Formula, Space group, Theory, Remark, E_form [eV/atom]
Hf3ZrPd2, #99, mBEEF, -, -0.57
VWN2, #25, RPA@r2SCAN, -, -0.71
Ca4Au4Sb3As, #44, r²SCAN, -, -0.93
BaSr2SnO, #123, PBEsol, -, -1.54
SrPtP, #187, mBEEF, -, -1.17
WRu2Ni, #123, RPA@r2SCAN, -, 0.00
PdSb2 (palladium diantimonide), #58, PBEsol, -, -0.36
Na2TlInI4, #10, GAM, doubtful: it includes the strain energy of another functional's geometry, -0.99
YFe2P2, #139, RPA@PBEsol, doubtful: it includes the strain energy of another functional's geometry, -0.96
HfTiN2, #51, PET-OMAD-S (machine-learned potential), -, -1.86
NaInS2, #160, PBEsol, -, -0.90
Ti6Al2N, Fm-3m, r²SCAN, -, -0.70
Ga3Al4As7, #160, optB86b-vdW, doubtful: it includes the strain energy of another functional's geometry, -0.41
NaFeSe3, #148, PBEsol, -, -0.41
Ca2LaS3, #164, BLYP, -, -2.36
CaMgTl2, Fm-3m, PBEsol, -, -0.34